Computed values

reactant complex of the gas-phase abstraction Pt(MeCp)(CH3)3 + CH3 → Pt(MeCp)(CH2)(CH3)2 + CH4, spin doublet | ωB97X-D3(BJ) | entropy change from the isolated reactants at 298 K and 1 bar -108.4 J/(mol K) | sum of Hirshfeld atomic charges Σq over the fragment from reactant 1 -0.01 e | sum of atomic spin populations over the first reactant 0.03
the product complex of the gas-phase protolysis Ta((CH3)3CN)(N(CH3)2)3 + HCl → Ta((CH3)3CN)(N(CH3)2)2Cl + HN(CH3)2, singlet | ωB97X-D3(BJ) | entropy change from the isolated reactants at 298 K and 1 bar -152.0 J/(mol K) | sum of Hirshfeld atomic charges Σq over the fragment from reactant 1 0.15 e
the reactant complex of the gas-phase abstraction IrCl3 + H → IrCl2 + HCl, quartet | ωB97X-D3(BJ) | entropy change from the isolated reactants at 298 K and 1 bar -102.1 J/(mol K) | internuclear distance R(Ir–H) of the additional bond between the two reactant fragments 1.58 angstrom | Ir-H Mayer bond order (extra bond between the reactants) 0.89 | sum of Hirshfeld atomic charges Σq over the fragment from reactant 1 -0.01 e | sum of atomic spin populations over the first reactant 2.95
MoOCl3···CH3OH precursor complex on the gas-phase protolysis pathway to MoO(CH3O)Cl2 + HCl, spin doublet | ωB97X-D3(BJ) | entropy change from the isolated reactants at 298 K and 1 bar -169.4 J/(mol K) | sum of Hirshfeld atomic charges Σq over the fragment from reactant 1 -0.23 e | sum of atomic spin populations over the first reactant 0.98
product complex of the gas-phase silylation Ru(C2H5)Cp(CO)2 + SiH4 → Ru(C2H5)(SiH3)(CO)2 + CpH, singlet state | ωB97X-D3(BJ) | entropy change from the isolated reactants at 298 K and 1 bar -164.0 J/(mol K) | length of the shorter additional bond between the reactants (C-Si) 2.68 angstrom | Mayer bond order of the shorter additional C-Si bond between the two reactants 0.15 | carbon–silicon interatomic distance (longer additional reactant–reactant bond) 2.83 angstrom | Mayer bond order of the longer additional C-Si bond between the two reactants 0.13 | sum of Hirshfeld atomic charges Σq over the fragment from reactant 1 0.09 e
precursor complex for gas-phase conversion of Si(OCH3)3(CH2CH2CH3) and SiF(OSiH3)3 into SiF(OCH3)2(CH2CH2CH3) and Si(OCH3)(OSiH3)3, singlet; second reactant: a molecular model of a fluoride; surface modeled: silica | ωB97X-D3(BJ) | entropy change from the isolated reactants at 298 K and 1 bar -207.6 J/(mol K) | sum of Hirshfeld atomic charges Σq over the fragment from reactant 1 0.11 e
product complex for the gas-phase silylation reaction Pt(CH2CHCH2)2 + Si2H6 → Pt(CH2CHCH2)(SiH3) + SiH3CH2CHCH2, singlet state | ωB97X-D3(BJ) | entropy change from the isolated reactants at 298 K and 1 bar -154.6 J/(mol K) | length of the shorter additional bond between the reactants (C-Si) 2.84 angstrom | Mayer bond order of the shorter additional C-Si bond between the two reactants 0.15 | carbon–silicon interatomic distance (longer additional reactant–reactant bond) 3.07 angstrom | Mayer bond order of the longer additional C-Si bond between the two reactants 0.16 | sum of Hirshfeld atomic charges Σq over the fragment from reactant 1 0.14 e
RhCl(PF3)2···CH3OH precursor complex on the gas-phase protolysis pathway to Rh(CH3O)(PF3)2 + HCl, singlet state | ωB97X-D3(BJ) | entropy change from the isolated reactants at 298 K and 1 bar -165.4 J/(mol K) | sum of Hirshfeld atomic charges Σq over the fragment from reactant 1 -0.17 e
the reactant complex of the gas-phase ligand exchange Ru(CH3)Cp(CO)2 + AlH3 → RuH(CH3)(CO)2 + AlH2Cp, singlet | ωB97X-D3(BJ) | entropy change from the isolated reactants at 298 K and 1 bar -149.3 J/(mol K) | internuclear distance R(Ru–Al) of the additional bond between the two reactant fragments 2.83 angstrom | Ru-Al Mayer bond order (extra bond between the reactants) 0.26 | sum of Hirshfeld atomic charges Σq over the fragment from reactant 1 0.35 e
TiCl4·HN(CH3)2 adduct preceding gas-phase protolysis to Ti(N(CH3)2)Cl3 and HCl, singlet state | ωB97X-D3(BJ) | entropy change from the isolated reactants at 298 K and 1 bar -165.2 J/(mol K) | sum of Hirshfeld atomic charges Σq over the fragment from reactant 1 -0.22 e
the reactant complex of the gas-phase reaction CoCp(CO) + HOSiH2OSiH2OH → CoH(OSiH2OSiH2OH)Cp(CO), triplet; second reactant: a molecular model of a pair of neighbouring silanols; surface modeled: silica | ωB97X-D3(BJ) | entropy change from the isolated reactants at 298 K and 1 bar -183.3 J/(mol K) | sum of Hirshfeld atomic charges Σq over the fragment from reactant 1 -0.07 e | sum of atomic spin populations over the first reactant 1.95
gas-phase ligand-exchange intermediate (reactants MoO2F2 + AlCl3, products MoO2ClF + AlCl2F), on the singlet surface, new bonds made with the old ones still present | ωB97X-D3(BJ) | entropy change from the isolated reactants at 298 K and 1 bar -151.9 J/(mol K) | sum of Hirshfeld atomic charges Σq over the fragment from reactant 1 0.01 e
pre-reaction complex of the gas-phase ligand exchange IrCl3 + Zn(C2H5)2 → Ir(C2H5)Cl2 + Zn(C2H5)Cl, on the triplet surface | ωB97X-D3(BJ) | entropy change from the isolated reactants at 298 K and 1 bar -156.1 J/(mol K) | internuclear distance R(Cl–Zn) of the additional bond between the two reactant fragments 2.36 angstrom | Cl-Zn Mayer bond order (extra bond between the reactants) 0.50 | sum of Hirshfeld atomic charges Σq over the fragment from reactant 1 -0.31 e | sum of atomic spin populations over the first reactant 1.02
reactant complex of the gas-phase reaction Hf(CH3)2Cp2 + HOSiH2OSiH2OH → Hf(OSiH2OSiH2OH)(CH3)Cp2 + CH4, singlet; path: proton relay through the neighboring OH; second reactant: a molecular model of a pair of neighbouring silanols; surface modeled: silica | ωB97X-D3(BJ) | entropy change from the isolated reactants at 298 K and 1 bar -179.4 J/(mol K) | sum of Hirshfeld atomic charges Σq over the fragment from reactant 1 0.07 e
intermediate in the insertion reaction MoO2I2 + SiCl2 → MoO2(SiCl2I)I in the gas phase, on the singlet surface, new bonds made with the old ones still present | ωB97X-D3(BJ) | entropy change from the isolated reactants at 298 K and 1 bar -174.5 J/(mol K) | sum of Hirshfeld atomic charges Σq over the fragment from reactant 1 -0.09 e
the product complex of the gas-phase reaction Si(OCH3)3(CH2CH2CH3) + HOSiH2OSiH2OH → Si(OCH3)2(CH2CH2CH3)(OSiH2OSiH2OH) + CH3OH, singlet; second reactant: a molecular model of a pair of neighbouring silanols; surface modeled: silica | ωB97X-D3(BJ) | entropy change from the isolated reactants at 298 K and 1 bar -195.8 J/(mol K) | sum of Hirshfeld atomic charges Σq over the fragment from reactant 1 0.15 e